When a Ge dangling bond backed by two Si and one Ge near the interface of SiO2 on relaxed Si0.5Ge0.5(001) (0.9 Å into the Si0.5Ge0.5 from interface 1, total charge 0, reaction: Ge• + H2 → Ge-H + H) is calculated with HSE06 (remark: one path at one site in one model; the released atom ends up bonded, not free; this method missed its lab check), the forward barrier is 1.39 eV, the reverse barrier is 1.23 eV and the reaction energy (final less initial state) is 0.16 eV.
When gaseous Si(NHMe) (name: (methylamido)silicon) is calculated with ωB97M-V//ωB97X-D3(BJ) (remark: a ground state's spin is unsure; the ion is at best metastable), the Si 3p share of the extra electron's orbital in the relaxed anion is 84 %, the N 2p share of the extra electron's orbital in the relaxed anion is 9 %, the share of the extra electron's orbital in the relaxed anion that lies outside the free atoms' occupied shells is 6 % and the root-mean-square radius of the extra electron's orbital in the relaxed anion is 2.4 Å.
We ran HSE06 on r²SCAN geometries on an O atom (bonded to 3 In and 1 Ga; 2.47 Å from the defect) at interstitial H (charge +1; as a hydroxyl; nearest metals Ga at 2.3 Å, Zn at 2.4 Å, Zn at 2.6 Å, In at 2.8 Å and In at 2.8 Å) in amorphous InGaZnO4 (remark: such values missed their lab check; a learned potential made the glass; includes a lasting rearrangement of the glass) and found that its quadrupole coupling C_Q of ¹⁷O is 2.36 MHz.
When a single interstitial Ru atom in a-Si2N2O (charge +2, Fermi level at mid-gap, mean over cells' lowest sites) is calculated with PBEsol on r²SCAN geometries (remark: not checked against measurements; a learned potential made the glass; the guest binds to a flaw of the glass in some cells; this method may prefer other sites), the solution energy (against bulk Ru) is 5.01 eV and the solution energy (against a free Ru atom) is -2.76 eV.